First-principles data

| formula | space group | system | method | calculated bandgap energy [eV] |
|---|---|---|---|---|
| C10H22MnN4O16P4 | P-1 | P = 5 GPa | HSE06 | 4.52 |